Computed values

Calculations on PbCdSn2Se4 (P2/m) ((001) plane strained biaxially by +1.6%) with HISS (remark: doubtful: the cells may be in different spin or electronic states, so their differences needn't come from the stated change) yield an energy relative to the unstrained cell of 1.544 meV/atom and a mean in-plane stress, positive in tension of 0.666 GPa.
With DFT (PBEsol), we obtain for NaVNiAs2 (I-4m2) a density of states within about 0.2 eV of the Fermi level of 0.496 states/eV per atom, a shear modulus (Hill average) of 18.01 GPa, a Young's modulus (Hill average) of 47.54 GPa, an elastic constant C11 of 84.64 GPa, an elastic constant C12 of 60.27 GPa and an elastic constant C13 of 36.10 GPa.
Calculations on SrIr2Zn (R-3m) with r2SCAN meta-GGA yield a density of 9.795 g/cm³, a mean distance to the nearest neighbour of 2.636 Å, a lattice constant a of 4.414 Å, a lattice constant c of 16.20 Å and a mean distance from the Ir site to its 7 nearest neighbours of 2.610 Å.
Calculations on Ta3NbRh4In2 (Amm2) (+1.6% biaxial strain in the (010) plane) with rev-vdW-DF2 yield a density of states within about 0.2 eV of the Fermi level of 0.733 states/eV per atom.
In experiments on unstrained CaSiO3 (wollastonite, P-1), the static permittivity is 6.6 (ceramic, at 1 MHz). Calculations on cubic calcium metasilicate perovskite ([001] axis strained by +2%, remaining dimensions unchanged) with DFT (PBEsol) yield a static dielectric constant of 24.2.
Calculations on SnSi2Ge (Cm) with GFN1-xTB (tight binding) yield a volume of 24.8 Å³/atom.
With r2SCAN+D3(BJ)-ATM, we obtain for Y2In2Se5S (Cm) (-3% uniaxial strain along [001]) a theoretical smallest direct gap of 0.764 eV.
Calculations on AgCu (P63/mmc) (on the lattice of SnCu) with DFT-LDA yield a lowest optical phonon at the zone centre (negative if imaginary) of 58.70 cm⁻¹.